{"compound": "the reaction CHCHCHC* → CCHCHC* + H* on Si-terminated NbSi2(10-12)", "method": "harmonic transition-state theory on rev-vdW-DF2", "remark": "this method missed its lab check on barriers", "base-10 logarithm of the forward reaction rate constant in s⁻¹ at 200 °C": 5.7, "base-10 logarithm of the forward reaction rate constant in s⁻¹ at 300 °C": 7.0, "base-10 logarithm of the forward reaction rate constant in s⁻¹ at 400 °C": 7.9, "base-10 logarithm of the per-site reverse rate constant in s⁻¹ at 300 °C and unit coverages": 6.9}
{"compound": "aqueous oxidation of the Si-Si bond of SiH3-SiH3 (a cluster model of silicon) by H2O2 with NH3", "system": "multi-step oxidation pathway, 3 extra explicit waters, 1 mol L⁻¹ pre-associated etchant", "method": "ωB97M-V/SMD//B3LYP-D4", "remark": "this method missed its lab check; the change with temperature is unreliable", "Gibbs energy of activation at 80 °C taken as the largest increase from the reactants or any preceding minimum [kJ mol⁻¹]": 95.2, "log10 of the Eyring rate constant per bond (s⁻¹) at 80 °C and 1 M preassociated etchant": -1.2}
{"compound": "In-Ga-Zn oxide (amorphous, 5:1:3 metal atomic ratio)", "system": "Zn atom (bonded to 4 O; 3.73 Å from the defect) at an O vacancy holding two H (charge +2; as one H on metal and a hydroxyl; the missing O was bonded to 3 In and 1 Zn; nearest metals In at 2.0 Å, In at 2.5 Å, In at 2.6 Å, Zn at 2.6 Å and In at 3.6 Å)", "method": "HSE06 on r2SCAN geometries", "remark": "such values missed their lab check; a learned potential made the glass; the sign means little, as η is near 1", "nuclear quadrupole coupling constant C_Q of ⁶⁷Zn [MHz]": -25.0}
{"compound": "amorphous ternary oxide containing indium and gallium in a mole ratio of 1 to 2", "system": "In atom (bonded to 6 O at 2.09 to 2.24 Å), no defects, quench #1", "method": "r2SCAN with semicore states", "remark": "such values missed their lab check, which had only other elements; a learned potential made the glass", "¹¹⁵In quadrupolar coupling constant C_Q [MHz]": 187}
{"compound": "Hf–O bond cleavage by F⁻ in the hafnium silicate cluster model HfF3-OSi(OH)3 in aqueous solution", "system": "explicit solvation by 3 further H2O, 1 mol dm⁻³ etchant, mechanism in which the metal first coordinates the new ligand", "method": "r2SCAN-D4/SMD//B3LYP-D4", "remark": "this method missed its lab check; no saddle was found, so a constrained structure stands in for it; includes the metal's uptake of water; the metal may hold too few waters; forms with a further bridge, which can be much lower, were left out", "free energy of the third transition state (Hf-O bond breaking) with respect to the isolated reactants at 25 °C [kJ mol⁻¹]": -69.4}
{"compound": "the aqueous cleavage of the Ge-Si bond of Ge(SiH3)(OH)2-SiH3 (a cluster model of SiGe) by water (helped by NH3)", "system": "3 further explicit waters, etchant at 1 mol/L, associative path", "method": "ωB97M-V/SMD//B3LYP-D4", "remark": "this method missed its lab check; the vibrations don't confirm a saddle", "relative free energy of TS2 at 25 °C (Ge-Si cleavage, separated reactants taken as zero) [kJ mol⁻¹]": 107.1}
{"compound": "amorphous ternary oxide containing indium and gallium in a mole ratio of 1 to 5", "system": "O atom (bonded to 3 Ga at 1.80 to 1.98 Å), no defects, quench #1", "method": "HSE06 on r2SCAN geometries", "remark": "such values missed their lab check; a learned potential made the glass", "¹⁷O quadrupolar coupling constant C_Q [MHz]": 5.50}
{"compound": "short-circuited metal-ferroelectric-metal capacitor of P4mm KNbO3(001) with LaO-terminated LaNiO3(001) as the metal", "system": "17-cation-layer film, NbO2 termination, LaNiO3 (cubic perovskite) strained to the film lattice, abrupt monodomain model", "method": "PBEsol on r2SCAN+rVV10 geometries", "remark": "the same calculation in HSE06 missed its lab check; sensitive to the k-mesh; carriers spilled into the film in r2SCAN+rVV10, so barriers and fields reflect a pinned band edge, not the interface; rough, as the potential in the film isn't linear", "electron Schottky barrier height with polarization pointing away from the interface [eV]": -0.36, "n-type SBH (polarization into the interface) [eV]": -0.40, "p-type SBH (polarization away from the interface) [eV]": 1.89, "hole SBH at the interface on the head side of the polarization vector [eV]": 1.94}
{"compound": "CH3C(CH2)(CH3)NH2* dissociation to CH3C(CH)(CH3)NH2* + H* at the (111) surface of rhodium", "method": "rev-vdW-DF2", "remark": "not checked against measurements", "reaction energy E_rxn, non-interacting separate adsorbates [eV]": -0.26}
{"compound": "neutral O atom interacting with a neutral I atom in vacuum", "system": "spin-polarized (unrestricted), lowest state found", "method": "scalar-relativistic r2SCAN", "number of spin-up minus spin-down electrons with the atoms 0.5 Å apart": 1, "number of spin-up minus spin-down electrons with the atoms 0.6 Å apart": 1, "number of spin-up minus spin-down electrons with the atoms 0.7 Å apart": 1, "number of spin-up minus spin-down electrons with the atoms 0.8 Å apart": 1, "number of spin-up minus spin-down electrons with the atoms 0.9 Å apart": 1, "number of spin-up minus spin-down electrons with the atoms 1 Å apart": 1}
{"compound": "α-cristobalite SiO2(101) with 4.9 single silanols per nm²", "system": "band of the O-H stretch of OH bonded to Hf (one mode per cell) at the reacting site after the step Hf-O-H* + ZrCl4 → Hf-O-ZrCl3* + HCl (earlier: HfCl4 binds at O-H and loses Cl as HCl, then H2O replaces the grafted group's Cl with OH, releasing HCl (three times)), 1.6 nm² cell", "method": "r2SCAN+rVV10", "remark": "such values missed their lab check in r2SCAN+rVV10; the product may have lower forms", "harmonic vibrational wavenumber ν̃ [1/cm]": 3861, "Morse-corrected vibrational frequency [1/cm]": 3675, "harmonic wavenumber after deuteration (H → D) [1/cm]": 2813}
{"compound": "intact Si–Si bond close to the Si4O5N2/Si(001) interface", "system": "1.0 Å into the Si from interface 1, total charge +1, reaction: among the atoms of Si-H-Si, a step that breaks Si-H and Si-H and forms Si-Si and O-H", "method": "HISS", "remark": "one path at one site in one model; a more direct path may be much lower; not checked against measurements", "forward reaction barrier [eV]": 2.21}
{"compound": "InGaZnO4 (amorphous, quench rate = 3 K/ps)", "system": "13 O atoms (those within 4 Å of the defect) at an O vacancy holding one H (charge +1; as H on metal; the missing O was bonded to 2 Ga and 1 Zn; nearest metals Ga at 1.7 Å, Zn at 1.8 Å, Ga at 2.1 Å, Zn at 3.6 Å and In at 3.6 Å)", "method": "r2SCAN meta-GGA", "remark": "not checked against measurements; a learned potential made the glass; includes a lasting rearrangement of the glass; without the cell's charged background, about 0.2 eV higher per unit of positive charge", "mean initial-state ΔEB(O 1s) relative to the same atoms with no defect [eV]": 0.03}
{"compound": "free-standing (011) slab of nonpolar orthorhombic (Pbcn) Hf0.5Zr0.5O2 with 5 cation layers", "system": "indices based on a 4.9 × 5.7 × 5.2 Å unit cell, layered Hf/Zr ordering, bare surfaces", "method": "r2SCAN+rVV10", "remark": "not checked against measurements", "bulk energy of the parent phase with respect to monoclinic P21/c bulk [meV per cation]": 131.9}
{"compound": "a shorted capacitor of tetragonal (P4mm) BaTiO3 (001) between RuO2-ended SrRuO3(001) electrodes", "system": "21 cation planes thick, ending in BaO, cubic perovskite SrRuO3 strained to fit the film, abrupt single-domain model, planes counted from the interface that the polarization points away from", "method": "r2SCAN+rVV10", "remark": "not checked against measurements", "out-of-plane polar cation–anion displacement in cation layer 19 [Å]": 0.08, "out-of-plane polar cation–anion displacement in cation layer 20 [Å]": 0.09, "out-of-plane polar cation–anion displacement in cation layer 21 [Å]": 0.11}
{"compound": "Si(100)-(2×1) with two H atoms per dimer, one at each end", "system": "Si atom (in H2ISi; bonded to 2 H and I, and to Si of the surface) of the adsorbed product of the step Si-H* + SiH2I2 → Si-SiH2I* + HI, surface coverage 0.85 nm⁻²", "method": "r2SCAN on r2SCAN+rVV10 geometries", "remark": "the product may have lower forms", "net Bader charge of the silicon atom in the ground state [e]": 1.69, "final-state Bader charge of Si, including the core-hole charge [e]": 0.57, "adsorbate Bader electron gain in the core-hole state (overstates charge transfer)": 0.73}
{"compound": "Al3O3N (amorphous)", "system": "reaction Al-O + H2O → Al-OH + H-O of one molecule with one Al-O bond, at one 1.74 Å bond picked for a low transition state, with the attacked Al bonded to 3 O and 1 N, and the leaving O to 3 Al at angles of 117° and 126° to the bond, in the product", "method": "r2SCAN+rVV10", "remark": "a learned potential made the glass; other bonds change too; the attacked bond doesn't fully break", "distance between the attacked Al and the leaving O [Å]": 1.91, "interatomic distance from the attacked Al center to the O of the reacting molecule [Å]": 1.91, "distance between the attacking molecule's oxygen and the transferring hydrogen [Å]": 1.74, "O(leaving)–H(transferred) distance [Å]": 0.98}
{"compound": "h-boron nitride", "space_group": "#194", "system": "boron–nitrogen divacancy (V_B–V_N), at the measured lattice, charge -1, spin 1/2, about C2v symmetry, nucleus: B with 3 N at 1.44 to 1.47 Å, 3.81 Å from the atom with the most spin, mean of 2 alike", "method": "r2SCAN on HSE06 geometries", "remark": "in a test radical the isotropic part was over 25% off the all-electron value", "isotropic ¹¹B hyperfine coupling constant [MHz]": 6.60, "¹¹B anisotropic hyperfine constant b (A∥ = a + 2b) [MHz]": 0.79}
{"compound": "neutral Hg atom interacting with a neutral Pb atom in vacuum", "system": "lowest electronic state found, relative to the separated-atom limit", "method": "scalar-relativistic r2SCAN", "remark": "not checked against measurements", "pair potential V(r) at r = 0.45 Å [eV]": 8450.4, "pair potential V(r) at r = 0.5 Å [eV]": 5909.6, "pair potential V(r) at r = 0.6 Å [eV]": 3148.4, "pair potential V(r) at r = 0.7 Å [eV]": 1802.0, "pair potential V(r) at r = 0.8 Å [eV]": 1071.0, "pair potential V(r) at r = 0.9 Å [eV]": 658.3}
{"compound": "TiO2 (rutile phase, 8-f.u. supercell, 1 Ti replaced with Zr)", "system": "pseudomorphic (001) layer, equibiaxial strain +2%, crystal symmetry P1", "method": "DFT (PBEsol)", "remark": "not checked against measurements", "min. optical phonon freq. at Γ (24 atoms/cell, no NAC) [1/cm]": 43, "highest optical phonon frequency at q = 0 (24-atom cell, no non-analytical correction) [1/cm]": 775}
{"compound": "gaseous Ga(vinyl)2", "system": "name: divinylgallium", "method": "binary-encounter-Bethe (BEB) theory on Hartree-Fock orbitals with an ωB97M-V threshold", "remark": "not checked against measurements", "peak total electron-impact ionisation cross-section [Å²]": 13.1, "position of the maximum in the electron ionisation cross-section [eV]": 70}
{"compound": "amorphous Ga-Zn oxide (Ga:Zn = 1:2)", "system": "O atom (bonded to 1 Ga and 2 Zn at 1.82 to 1.94 Å), defect-free, quenched sample 1", "method": "r2SCAN with semicore states", "remark": "such values missed their lab check; a learned potential made the glass; the sign means little, as η is near 1", "¹⁷O quadrupolar coupling constant C_Q [MHz]": -4.92}
{"compound": "clean CoSi2(111) surface with Si–Co–Si trilayer termination", "system": "surface Si atom (bonded to 3 Co and 2 Si, and to Cl and W of the adsorbate; 0.1 Å above the adsorbate-free surface's top heavy atom) beside reacted WCl5 (split into Cl2W (on Co and Si), 2 × Cl (on Si) and Cl (on Co and Si)), surface coverage 0.91 nm⁻²", "method": "r2SCAN ΔSCF on r2SCAN+rVV10 geometries", "remark": "its lab check passed, but had no case like this; other products may be lower", "Si 2p3/2 binding energy (referenced to the Fermi level, calibrated to one measured line) [eV]": 99.64, "Si 2p3/2 core-level shift with respect to the substrate line [eV]": 0.25, "Si 2p3/2 CLS in the initial-state approximation, relative to the substrate peak [eV]": 0.21, "final-state contribution to the Si 2p3/2 core-level shift relative to the substrate peak [eV]": 0.04}
{"compound": "Ni(CH3CH(CH2)CH3)(tmeda)Cl adsorbed on Al/Ni-terminated NiAl(110)", "system": "tmeda: tetramethylethylenediamine", "method": "RPBE//rev-vdW-DF2", "remark": "the same calculation in rev-vdW-DF2 missed its lab check", "E_f [Ni(s)/CH4(g)/NH3(g)/HCl(g)/H2(g) references] [eV]": 10.98}